Compound; Functional; Remark; Result
W on B's site in free-standing monolayer h-BN; HSE06; -; "most stable charge state for EF at midgap 0.00 e; highest stable charge state 1 e; lowest thermodynamically stable charge state -1 e"
interstitial silicon within the layer of free-standing single-layer 2H-MoS2; HSE06; -; "most stable charge state for EF at midgap 0.00 e; highest stable charge state 1 e; lowest thermodynamically stable charge state 0.00 e"
interstitial iron within the layer of free-standing single-layer 2H-MoSe2; HSE06; -; "most stable charge state for EF at midgap 1 e; highest stable charge state 1 e; lowest thermodynamically stable charge state -1 e"
Au on W's site in free-standing monolayer 2H-WSe2; rev-vdW-DF2; -; most stable charge state for EF at midgap 0.00 e
an adatom of Au on the S face on free-standing monolayer MoSSe (Janus 2H); rev-vdW-DF2; -; most stable charge state for EF at midgap 0.00 e
complex of C_S and an adjacent in-plane V_S in a free-standing 2H-phase WS2 monolayer; rev-vdW-DF2; -; most stable charge state for EF at midgap 0.00 e
silicon ad-atom on a single freestanding sheet of 2H-phase MoTe2; dielectric-dependent range-separated hybrid r²SCAN; a charge is only barely stable; "most stable charge state for EF at midgap 0.00 e; highest stable charge state 2 e; lowest thermodynamically stable charge state -1 e"
Se-site Br in free-standing InSe single layer; HSE06; -; "most stable charge state for EF at midgap 1 e; highest stable charge state 1 e; lowest thermodynamically stable charge state -1 e"